Compound; Space group; Case; Theory; Remark; Result
Cd2I3Cl; R-3m, #166; -; PBE+D3(BJ); -; bulk modulus 17 GPa
NiCoSi4; P4/mmm, #123; +2% (001) biaxial strain; GFN1-xTB (tight binding); -; "energy relative to the unstrained cell 4.257 meV/atom; mean in-plane stress, positive in tension 2.476 GPa"
orthorhombic perovskite ZrSrO3; Pnma, #62; under uniaxial strain of -2% in the [010] direction; PBEsol; -; mean electron effective mass 0.67 m_e
WGePbO6; P2, #3; external pressure of 0.5 GPa; HSE06@PBE; -; calculated smallest direct gap 5.035 eV
Cs2SiF6; Fm-3m; +2% uniaxial strain along [111], other dimensions held; PBEsol; -; "mean distance to the nearest neighbour 2.034 Å; shortest distance from F to its first shell of neighbours 1.709 Å; longest distance from F to its first shell of neighbours 1.709 Å"
NiNaS2; C2/c, #15; using the NaNiSe2 cell parameters; LAK; -; density of states within about 0.2 eV of the Fermi level 0.583 states/eV per atom
Nb; Fm-3m; -; optB86b-vdW; doubtful: the cell is unstable against strain in DFT; "elastic constant C11 -19.75 GPa; elastic constant C12 271.3 GPa; elastic constant C44 -60.17 GPa"
rutile CrO2; P42/mnm, #136; under uniaxial strain of +1.5% in the [001] direction; PBEsol+U; -; "density of states within about 0.2 eV of the Fermi level 0.127 states/eV per atom; spin polarisation near the Fermi level 100 %; largest spin moment on one atom 2.346 μB"
TaVO4; R-3m, #166; using the LuTaO4 cell parameters; PBE; -; largest spin moment on one atom 1.957 μB
Ni5Lu; P6/mmm, #191; under uniaxial strain of -1% in the [1-100] direction; MACE-MPA-0 (machine-learned potential); -; "energy relative to the unstrained cell 0.829 meV/atom; uniaxial stress, positive in tension -2.010 GPa"
Al2GaInO6; R3, #146; under uniaxial strain of -1.5% in the [11-20] direction; PBEsol; -; volume 9.7 Å³/atom
Ge3SnSe2Te2; Pmmm, #47; -; PET-MAD-S 1.6 (machine-learned potential); without LO-TO splitting; highest zone-center phonon frequency 158 cm-1